Computed values

CuPRu in No. 216 | PET-OMAD-S (machine-learned potential) | arithmetic mean of the Voigt and Reuss shear moduli: 65.91 GPa | polycrystalline Young's modulus (Hill): 178.2 GPa | elastic stiffness constant C11: 305.1 GPa | elastic stiffness constant C12: 148.6 GPa | elastic stiffness constant C44: 58.78 GPa | VRH Poisson's ratio: 0.352
Sn7C in P-43m, +4.5% shear strain between [001] and [110] | optB88-vdW | computed E_gap: 0.00 eV
CGe₄Sn in No. 44, at 3 GPa | r²SCAN | lattice parameter a: 3.784 Å | unit-cell parameter b: 3.832 Å | c-axis lattice parameter: 16.42 Å | ρ_calc: 5.877 g/cm3 | average nearest-neighbor distance: 2.282 Å | average distance from the C site to its 4 nearest neighbors: 2.199 Å
TaZnZr in No. 74 | PET-OMAD-S (machine-learned potential) | formation enthalpy: -0.08 eV per atom
Al₂HfRu in No. 216, on the lattice of TiRuAl2 | MN12-SX | computed E_gap: 0.72 eV
Mg2NF in R-3m | GLLB-SC | computed E_gap: 3.20 eV
HgMgTe₂ in No. 31, at 4 GPa | DD-PBE0 | computed E_gap: 1.57 eV
AcLuTe₃ in No. 63 | r2SCAN+rVV10 | average electron effective mass: 0.46 m0